First-principles data

MgSO4 (No. 141), (110)-oriented surface, thickness t = 9.3 Å / HSE / average nearest-neighbor distance: 1.583 Å / extent of the slab's atomic coordinates along the surface normal: 8.777 Å / minimum nearest-neighbour distance: 1.465 Å
Ti2Sn3S6Se4 (No. 12), isolated sheet, 1L nanosheet / rVV10 / average nearest-neighbor distance: 2.532 Å / distance between the outermost atomic planes: 3.375 Å / unit-cell edge length a: 3.655 Å / unit-cell edge length b: 16.35 Å